crystal & case & method & remark & mean d_Si-O at the adsorbate-surface interface [angstrom] & mean d_Si-Al at the adsorbate-surface interface [angstrom] & mean d_N-Al at the adsorbate-surface interface [angstrom] & mean fragment charge (Bader) for the largest adsorbed piece of a molecule [e] & change in the cell's dipole moment from the uninhibited surface (positive if its positive end points outward) [e Å] \\
\hline
clean, unfunctionalized surface of amorphous Al$_{2}$O$_{3}$ & full inhibitor layer of (dimethylamino)trimethylsilane (bound by SiMe3(NMe2) → SiC4H12N* + CH3*), 1.11 nm² cell, 0.9 molecules per nm² & r²SCAN+rVV10 & one more molecule would fit; one patch of a glass that a learned potential made & 1.66 & 2.61 & 2.02 & 0.87 & 1.25 \\